DFT results

Within HISS, nitrogen-site sulfur (next to 3 Hf and 3 Zr) in Hf2 N5 V1 Zr2 (space group R-3m) (1 out of 20) is found to have a net spin moment of the cell of 9.947 μB and a largest spin moment on one atom of 2.255 μB.
Within BEEF-vdW, neutral nitrogen on the carbon site in C1 Hf2 N5 Nb4 (space group P3m1) (48-atom supercell) is found to have a density of states within about 0.4 eV of the Fermi level of 0.313 states/eV per atom.
The (100) surface of marcasite-type NiSe2 (space group Pnnm) (9.7 Å film) was studied in PBEsol, where its surface energy equals 0.83 J/m².
Within HSE12s, Hf6GaBi2 (space group P-62m) is found to have a calculated band gap of 0.00 eV.